| crystal | space group | method | remark | formation energy [eV/atom] |
|---|---|---|---|---|
| As2 Au2 Sr1 | P4/nmm | SevenNet-l3i5 (machine-learned potential) | - | -0.5 |
| Zr2TiCrN4 | P2/m | GGA-PBEsol | doubtful: it includes the strain energy of another functional's geometry | -1.5 |
| Al1 B1 In6 N8 | P-42m | MACE-MPA-0 (machine-learned potential) | - | -0.1 |
| Hf1 Pt1 S2 Se2 | C2/m | r2SCAN+rVV10 | doubtful: it includes the strain energy of another functional's geometry | -1.0 |
| ordered AlP0.5As0.5 | R3m | PW91 | - | -0.6 |
| Mn1 Sn1 Ti2 | Fm-3m | PET-OMat-S (machine-learned potential) | - | -0.1 |
| C1 N1 Nb2 Ti4 | P-3m1 | GGA-PBE | - | -0.7 |
| Mg4 Mn1 Ni1 | P6222 | GGA-PBE | - | 0.0 |